crystal; symmetry; case; functional; substitutional energy [eV]
Sc4BiAs2; P21/m; Sn atom occupying a Bi lattice site (Sn_{Bi}), 1 of 4 replaced; PBEsol; 0.17